With r²SCAN, we obtain for Sc2CaO4 (Pnma) an optical permittivity ε_opt of 4.22, a lowest zone-center optical phonon frequency of 106 cm^-1, a maximum phonon frequency ω_max at Γ (with NAC) of 716 cm^-1 and a mean wavenumber of the polar vibrational modes of 235 cm^-1.
With r²SCAN, we obtain for TaSr3LiO6 (R-3c) an optical permittivity ε_opt of 3.69, a lowest zone-center optical phonon frequency of 78 cm^-1 and a maximum phonon frequency ω_max at Γ (with NAC) of 748 cm^-1.
With r²SCAN, we obtain for VNa3O4 (Pmn21) an optical permittivity ε_opt of 2.55, a lowest zone-center optical phonon frequency of 90 cm^-1, a maximum phonon frequency ω_max at Γ (with NAC) of 904 cm^-1 and a mean wavenumber of the polar vibrational modes of 264 cm^-1.
Calculations on betaII-VLi3O4 with r²SCAN yield an optical permittivity ε_opt of 3.06, a min. optical phonon freq. of 145 cm^-1, a maximum phonon frequency ω_max at Γ (with NAC) of 941 cm^-1 and a Pekar factor 1/ε_∞ − 1/ε_0 of 0.173.
With r²SCAN, we obtain for montroydite (HgO) an optical permittivity ε_opt of 5.56.
Calculations on NbTiInN4 (Ima2) with GGA-PBEsol yield an optical permittivity ε_opt of 11.78, a lowest zone-center optical phonon frequency of -43 cm^-1 and a maximum phonon frequency ω_max at Γ (with NAC) of 804 cm^-1.
Calculations on Au2BrF (Cmm2) with r²SCAN yield an optical permittivity ε_opt of 6.26.
With r²SCAN, we obtain for ZrFeSe (F-43m) an optical permittivity ε_opt of 19.55, a min. optical phonon freq. of 202 cm^-1, a maximum phonon frequency ω_max at Γ (with NAC) of 320 cm^-1, a maximum principal refractive index n_max of 4.42 and an average Born effective charge of Fe of -6.15 e.
With r²SCAN, we obtain for AlNaSiS4 (I-4) an optical permittivity ε_opt of 4.15, a lowest zone-center optical phonon frequency of 95 cm^-1 and a maximum phonon frequency ω_max at Γ (with NAC) of 568 cm^-1.
Calculations on AlMg2LiNa4F12 (R3) with r²SCAN yield an optical permittivity ε_opt of 1.89, a min. optical phonon freq. of 61 cm^-1, a maximum phonon frequency ω_max at Γ (with NAC) of 678 cm^-1 and a Pekar factor 1/ε_∞ − 1/ε_0 of 0.427.
Calculations on Nb2LiNaN4 (R-3m) with r²SCAN yield an optical permittivity ε_opt of 9.58, a lowest zone-center optical phonon frequency of -120 cm^-1 and a maximum phonon frequency ω_max at Γ (with NAC) of 671 cm^-1.
With r²SCAN, we obtain for Ti2NdNaO6 (P-1) an optical permittivity ε_opt of 5.60, a min. optical phonon freq. of 55 cm^-1, a maximum phonon frequency ω_max at Γ (with NAC) of 871 cm^-1, a max. principal BEC of Ti of 8.14 e and a maximum principal refractive index n_max of 2.39.